With r2SCAN molecular dynamics, we obtain for the recoil ejection of HfF3 from the surface of fluorinated monoclinic HfO2(001), with 7.6 bridging F per nm², then modified (added HF: 0.9 per nm²) (kick along the outward normal to the group HfF3 as a whole with ligands that it shared with its neighbours, which has 4 Hf-O and 2 F-Hf bonds to the surface and whose Hf lies 1.74 Å below the highest atom, 1.06 nm² cell at 0 K, one trajectory after a recoil of 11.89 eV, the departing fragment being the kicked atoms with any ligands that hung on them, less any that have broken away) (remark: may be off, as the trajectory didn't conserve energy well) a kinetic energy of the departing fragment along the normal (at 17.8 fs) of 9.97 eV, a kinetic energy of the departing fragment along the normal (at 35.8 fs) of 7.76 eV, a kinetic energy of the departing fragment along the normal (at 56.8 fs) of 5.80 eV, a kinetic energy of the departing fragment along the normal (at 82.3 fs) of 3.74 eV, a kinetic energy of the departing fragment along the normal (at 113.8 fs) of 2.28 eV and a kinetic energy of the departing fragment along the normal (at 157.3 fs) of 1.27 eV.